Computed values

formula & space group & functional & resistivity times mean free path along worst axis [×10⁻¹⁶ Ω m²] \\
\hline
Sr3TcN3 & R-3 & DFT-r2SCAN & 201 \\
Pt$_9$CuAl$_2$ & P4/mmm, tetragonal & DFT-r2SCAN & 11.1 \\
Pt$_{12}$InSn$_3$ & P4/mmm, tetragonal & DFT-r2SCAN & 36.6 \\
PdTeI & P4$_2$/mmc, tetragonal & r2SCAN+rVV10 & 138 \\
La2YAu & P4mm & DFT-r2SCAN & 130 \\
Li$_5$Mg$_2$Ag$_5$ & C2/m, monoclinic & DFT-r2SCAN & 14.5 \\
Hf$_2$ZrRh$_3$ & P-3m1, trigonal & DFT-r2SCAN & 12.2 \\
La2RuAuC & P4/mmm & DFT-r2SCAN & 19.1 \\